When Ba2CuGa [R3m, #160] is calculated with r2SCAN+rVV10, the bulk modulus B is 15 GPa.